compound	symmetry	system	theory	remark	result
Mo$_{3}$SeS$_{5}$	-	two-dimensional (2D) nanosheet	PBE	-	average nearest-neighbour interatomic distance 2.426 Å; height difference Δz between the highest and lowest atoms 3.288 Å; lattice parameter a 5.552 Å; avg. distance from Se to its 3 NNs 2.542 Å; avg. distance from S to its 3 NNs 2.413 Å
CuSn4	Ccce	(110) surface, 11.1 Å film	PBEsol	-	average nearest-neighbour interatomic distance 2.656 Å; film thickness measured between the outermost atomic centers 10.06 Å; min. internuclear distance 2.626 Å
Li2ClBr	P3m1	(11-20) surface, 12.0 Å film	PBEsol	doubtful	average nearest-neighbour interatomic distance 2.353 Å; film thickness measured between the outermost atomic centers 10.50 Å; min. internuclear distance 2.255 Å
GeO2	-	(100) film, about 11 Å thick, with S for the outermost O	PBEsol	-	average nearest-neighbour interatomic distance 1.920 Å; height difference Δz between the highest and lowest atoms 11.88 Å; substituent–host NN distance in the slab 2.178 Å
(0 1 0)-oriented Ga$_{3}$As$_{2}$Sb surface	Imm2	12.3 Å film	PBEsol	-	average nearest-neighbour interatomic distance 2.493 Å; film thickness measured between the outermost atomic centers 10.84 Å; min. internuclear distance 2.465 Å
(0001)-oriented α2-Ti$_{3}$Ga surface	-	11.5 Å film	r2SCAN	-	average nearest-neighbour interatomic distance 2.779 Å; film thickness measured between the outermost atomic centers 9.175 Å; min. internuclear distance 2.766 Å
(11$\bar{2}$0)-oriented Mg$_{3}$ZnO$_{4}$ surface	R$\bar{3}$m	7.6 Å film	PBE	-	average nearest-neighbour interatomic distance 2.051 Å; film thickness measured between the outermost atomic centers 5.994 Å; min. internuclear distance 1.992 Å
(11$\bar{2}$0)-oriented Au$_{3}$AgIn surface	P3m1	9.2 Å film	PBE	-	average nearest-neighbour interatomic distance 2.787 Å; film thickness measured between the outermost atomic centers 6.963 Å; min. internuclear distance 2.743 Å
IrCoAl2	P4/mmm	(110) surface, 8.3 Å film	PBEsol	-	average nearest-neighbour interatomic distance 2.459 Å; film thickness measured between the outermost atomic centers 6.390 Å; min. internuclear distance 2.376 Å
rhombohedral CuMgO₃ (0001)	R-3	film thickness 9.1 Å	r2SCAN	-	average nearest-neighbour interatomic distance 1.900 Å; film thickness measured between the outermost atomic centers 6.826 Å; min. internuclear distance 1.826 Å
Hf$_{4}$TiSnS$_{12}$	P$\bar{1}$	two-dimensional (2D) nanosheet, 2 layers	r2SCAN+D3(BJ)	-	average nearest-neighbour interatomic distance 2.501 Å; height difference Δz between the highest and lowest atoms 8.831 Å; average interlayer spacing 5.890 Å
(0 1 0)-oriented HfTiSi$_{4}$ surface	Amm2	3.6 Å film	PBEsol	-	average nearest-neighbour interatomic distance 2.493 Å; film thickness measured between the outermost atomic centers 3.254 Å; min. internuclear distance 2.406 Å